- CaRu2S5O (Cm): SOGGA (remark: doubtful: it includes the strain energy of another functional's geometry) energy of mixing from CaRu2O6 and CaRu2S6 in the P-31m structure 29.5 meV/atom
- Ru2CaSO5 (Cm, #8): PBEsol (remark: doubtful: the cell and its end members may not have kept one structure) energy of mixing from CaRu2O6 and CaRu2S6 in the P-31m structure 70.02 meV/atom